Calculated properties

- a free-standing (100) film of 6 cation layers cut from antipolar orthorhombic (Pbca) HfO2, indexed on a 10.0 × 5.2 × 5.0 Å cell, at -1.5% biaxial strain, bare: HSE06 on r2SCAN+rVV10 geometries (remark: this method missed its lab check; the k-mesh can miss a band edge) ionization energy from the bulk VBM at the surface with the higher vacuum level 8.95 eV, IE from the bulk valence band edge (lower-E_vac face) 8.60 eV
- a free-standing (101) film of 8 cation layers cut from polar orthorhombic (Pca21) ZrO2, polar axis c, with 1 × (O²⁻ added on the positive face and O²⁻ taken off on the negative face) per 37 Å² cell: r2SCAN+rVV10 (remark: the same calculation in HSE06 missed its lab check; the k-mesh can miss a band edge) ionization energy (IE) from the bulk VBM at the face with positive polarization charge 6.75 eV, IP (bulk VBM, P⁻ surface) 5.54 eV
- freestanding (111)-oriented Hf₀.₅Zr₀.₅O₂ thin film 2 cation layers thick, cut from the ferroelectric orthorhombic Pca2_1 phase, [001] polar axis, Hf and Zr on alternating atomic planes, adsorption of 4 H₂O per face plus transfer of 1 H⁺ from the positive to the negative face in each 45 Å² cell: HSE06 on r2SCAN+rVV10 geometries (remark: not checked against measurements; some molecules are loosely bound and turn easily; sensitive to the arrangement of H; the k-mesh can miss a band edge) IE (positive polar face) 6.99 eV, ionization potential (IP) of the negative polar face 5.92 eV